Compound  Symmetry  System  Theory  Result
4H-SiC  P6$_3$mc  substitutional S on the C site paired with a vacancy on the C sublattice ($\mathrm{S_{C}}$–$\mathrm{V_{C}}$), 4H polytype, charge +1, Cs symmetry, atom: the defect's S, with 4 Si as neighbours  r2SCAN  Einstein frequency along the stiffest axis (all other atoms fixed) 421 cm⁻¹; Einstein wavenumber along the intermediate principal axis (all other atoms fixed) 414 cm⁻¹; Einstein-oscillator wavenumber ν̃_E for one atom vibrating along its axis of smallest force constant in an otherwise rigid lattice 342 cm⁻¹
cubic diamond (C)  -  substitutional B atom paired with a substitutional Ge atom ($\mathrm{B_{C}}$–$\mathrm{Ge_{C}}$), charge 0, C3v symmetry, atom: the defect's B, with 3 C and 1 Ge as neighbours  r2SCAN  Einstein frequency along the stiffest axis (all other atoms fixed) 1029 cm⁻¹; Einstein wavenumber along the intermediate principal axis (all other atoms fixed) 1022 cm⁻¹; Einstein-oscillator wavenumber ν̃_E for one atom vibrating along its axis of smallest force constant in an otherwise rigid lattice 993 cm⁻¹
AlN  -  substitutional Si on the Al site paired with a vacancy on the N sublattice ($\mathrm{Si_{Al}}$–$\mathrm{V_{N}}$), charge -1, Cs symmetry, atom: the defect's Si, with 3 N as neighbours  r2SCAN  Einstein frequency along the stiffest axis (all other atoms fixed) 427 cm⁻¹; Einstein wavenumber along the intermediate principal axis (all other atoms fixed) 395 cm⁻¹; Einstein-oscillator wavenumber ν̃_E for one atom vibrating along its axis of smallest force constant in an otherwise rigid lattice 382 cm⁻¹
sapphire (Al$_2$O$_3$)  -  substitutional Cl on the O site paired with substitutional Si on the Al site ($\mathrm{Cl_{O}}$–$\mathrm{Si_{Al}}$), charge 0, C1 symmetry, atom: the defect's Si, with 3 O as neighbours  PBEsol at r²SCAN's lattice  Einstein frequency along the stiffest axis (all other atoms fixed) 526 cm⁻¹